Simulation summary

## Ta4W3 (space group P6/mmm)
r2SCAN+SOC results
volume: 17.7 Å³/atom

## NNbSiW (space group Pmm2)
optB88-vdW results
volume: 13.4 Å³/atom

## ordered HgSe0.4Te0.6 (space group I-4m2)
r²SCAN results
volume: 33.1 Å³/atom

## Ca2CdO3 (space group P-3m1)
mBEEF results
volume: 14.0 Å³/atom

## As2Ga5N3 (space group R3m), +1% isotropic strain within the (10-10) plane
PBEsol results
volume: 15.6 Å³/atom

## Ca2MgO3 (space group P-3m1)
MACE-MPA-0 (machine-learned potential) results
volume: 12.6 Å³/atom

## O5Sr3Zn2 (space group Immm)
HISS results
volume: 14.3 Å³/atom

## AsCu3SSe3 (space group R3m)
LDA results
volume: 19.7 Å³/atom